Computed values

crystal	space group	method	result
RuRhGaGe2	P-4c2	r²SCAN	ρ_calc 9.05 g cm⁻³; energy relative to competing phases 13 meV/atom; crystal binding energy relative to isolated atoms 4.91 eV/atom
GaIrMn	I4̄m2, No. 119	r²SCAN	ρ_calc 10.35 g cm⁻³; energy relative to competing phases 114 meV/atom; crystal binding energy relative to isolated atoms 4.75 eV/atom; electronic density of states at the Fermi level N(E_F) 0.28 per eV per atom